Computed values

We ran r²SCAN on YNi3Sn2 in P-62m and found that its reflectivity (450 nm) is 42 %, its reflectivity (550 nm) is 46 %, its reflectivity (633 nm) is 51 % and its reflectivity (650 nm) is 51 %. We ran r²SCAN on Heusler Ru2TiAl and found that its reflectivity (450 nm) is 50 %, its reflectivity (550 nm) is 50 %, its reflectivity (633 nm) is 48 % and its reflectivity (650 nm) is 47 %. When YScPdPt in Amm2, #38 is calculated with r²SCAN, the reflectivity (450 nm) is 45 %, the reflectivity (550 nm) is 48 %, the reflectivity (633 nm) is 52 % and the reflectivity (650 nm) is 52 %. We ran r²SCAN on IrPdZnSn in I-4m2, #119 and found that its reflectivity (450 nm) is 43 %, its reflectivity (550 nm) is 48 %, its reflectivity (633 nm) is 50 % and its reflectivity (650 nm) is 51 %. When CuZn5 in Pmma, #51 is calculated with r²SCAN, the reflectivity (450 nm) is 73 %, the reflectivity (550 nm) is 71 %, the reflectivity (633 nm) is 67 % and the reflectivity (650 nm) is 66 %. When YRh2Ga in P4/mmm is calculated with r²SCAN, the reflectivity (450 nm) is 52 %, the reflectivity (550 nm) is 55 %, the reflectivity (633 nm) is 52 % and the reflectivity (650 nm) is 52 %. We ran r²SCAN on La2RhZn5 in Cmcm, #63 and found that its reflectivity (450 nm) is 56 %, its reflectivity (550 nm) is 59 %, its reflectivity (633 nm) is 64 % and its reflectivity (650 nm) is 65 %. When NbPt12Sn3 in P4/mmm is calculated with r²SCAN, the reflectivity (450 nm) is 58 %, the reflectivity (550 nm) is 60 %, the reflectivity (633 nm) is 59 % and the reflectivity (650 nm) is 59 %. We ran r²SCAN on PdPtCuSb in F-43m, #216 and found that its reflectivity (450 nm) is 48 %, its reflectivity (550 nm) is 49 %, its reflectivity (633 nm) is 40 % and its reflectivity (650 nm) is 38 %. When YHg in Pm-3m is calculated with r²SCAN, the reflectivity (450 nm) is 53 %, the reflectivity (550 nm) is 49 %, the reflectivity (633 nm) is 48 % and the reflectivity (650 nm) is 48 %. When TiFeRh2 in P4/mmm, #123 is calculated with r²SCAN, the reflectivity (450 nm) is 62 %, the reflectivity (550 nm) is 57 %, the reflectivity (633 nm) is 58 % and the reflectivity (650 nm) is 58 %. We ran r²SCAN on La2Ir3ZnSb4 in P-4m2 and found that its reflectivity (450 nm) is 45 %, its reflectivity (550 nm) is 42 %, its reflectivity (633 nm) is 45 % and its reflectivity (650 nm) is 46 %. We ran r2SCAN+rVV10 on La6SeS5 in C2/m, #12 and found that its reflectivity (450 nm) is 23 %, its reflectivity (550 nm) is 23 %, its reflectivity (633 nm) is 62 % and its reflectivity (650 nm) is 66 %. When Ni3InGa2 in P6/mmm, #191 is calculated with r²SCAN, the reflectivity (450 nm) is 49 %, the reflectivity (550 nm) is 59 %, the reflectivity (633 nm) is 65 % and the reflectivity (650 nm) is 66 %. We ran r²SCAN on BaAgAuSn2 in I-4m2 and found that its reflectivity (450 nm) is 53 %, its reflectivity (550 nm) is 49 %, its reflectivity (633 nm) is 44 % and its reflectivity (650 nm) is 43 %. When Na2RaSn in Pmmn, #59 is calculated with r²SCAN, the reflectivity (450 nm) is 48 %, the reflectivity (550 nm) is 52 %, the reflectivity (633 nm) is 53 % and the reflectivity (650 nm) is 54 %. We ran r²SCAN on SrCu4BiP2 in P4/mmm, #123 and found that its reflectivity (450 nm) is 38 %, its reflectivity (550 nm) is 39 %, its reflectivity (633 nm) is 41 % and its reflectivity (650 nm) is 40 %. When BaZn13 in Fm-3c, #226 is calculated with r²SCAN, the reflectivity (450 nm) is 70 %, the reflectivity (550 nm) is 67 %, the reflectivity (633 nm) is 67 % and the reflectivity (650 nm) is 68 %. When IrIn6Bi2 in Amm2, #38 is calculated with r2SCAN+rVV10, the reflectivity (450 nm) is 66 %, the reflectivity (550 nm) is 68 %, the reflectivity (633 nm) is 69 % and the reflectivity (650 nm) is 69 %. When LaAgInGa2 in I-4m2, #119 is calculated with r²SCAN, the reflectivity (450 nm) is 56 %, the reflectivity (550 nm) is 55 %, the reflectivity (633 nm) is 53 % and the reflectivity (650 nm) is 53 %. When Ca2BiF2 in I4/mmm, #139 is calculated with r²SCAN, the reflectivity (450 nm) is 8 %, the reflectivity (550 nm) is 65 %, the reflectivity (633 nm) is 68 % and the reflectivity (650 nm) is 68 %. When NaRuO2 in C2/m, #12 is calculated with r²SCAN, the reflectivity (450 nm) is 21 %, the reflectivity (550 nm) is 13 %, the reflectivity (633 nm) is 19 % and the reflectivity (650 nm) is 23 %. We ran r²SCAN on Ba4Pt3Ag in Pmm2, #25 and found that its reflectivity (450 nm) is 42 %, its reflectivity (550 nm) is 41 %, its reflectivity (633 nm) is 41 % and its reflectivity (650 nm) is 41 %. When YMg2Al9 in R-3m, #166 is calculated with r²SCAN, the reflectivity (450 nm) is 77 %, the reflectivity (550 nm) is 77 %, the reflectivity (633 nm) is 74 % and the reflectivity (650 nm) is 75 %. We ran r²SCAN on NbMnPd2 in P4/mmm, #123 and found that its reflectivity (450 nm) is 64 %, its reflectivity (550 nm) is 62 %, its reflectivity (633 nm) is 58 % and its reflectivity (650 nm) is 57 %. We ran r²SCAN on Pr2Zn3Ge6 in Cmcm, #63 and found that its reflectivity (450 nm) is 59 %, its reflectivity (550 nm) is 55 %, its reflectivity (633 nm) is 54 % and its reflectivity (650 nm) is 55 %. When Mg6In2Ga in C2/m is calculated with r²SCAN, the reflectivity (450 nm) is 87 %, the reflectivity (550 nm) is 86 %, the reflectivity (633 nm) is 86 % and the reflectivity (650 nm) is 86 %. When Co2NiGe in P4/mmm, #123 is calculated with r²SCAN, the reflectivity (450 nm) is 62 %, the reflectivity (550 nm) is 61 %, the reflectivity (633 nm) is 64 % and the reflectivity (650 nm) is 64 %. When CaLa2Ag in Immm, #71 is calculated with r²SCAN, the reflectivity (450 nm) is 60 %, the reflectivity (550 nm) is 68 %, the reflectivity (633 nm) is 66 % and the reflectivity (650 nm) is 66 %. We ran r2SCAN+rVV10 on Zr5P2Te4 in R-3m, #166 and found that its reflectivity (450 nm) is 46 %, its reflectivity (550 nm) is 47 %, its reflectivity (633 nm) is 48 % and its reflectivity (650 nm) is 49 %. We ran r²SCAN on Pr2MoC2 in P42/mnm, #136 and found that its reflectivity (450 nm) is 44 %, its reflectivity (550 nm) is 44 %, its reflectivity (633 nm) is 47 % and its reflectivity (650 nm) is 48 %. When BaCa2Ag6 in P6/mmm, #191 is calculated with r²SCAN, the reflectivity (450 nm) is 64 %, the reflectivity (550 nm) is 61 %, the reflectivity (633 nm) is 65 % and the reflectivity (650 nm) is 65 %.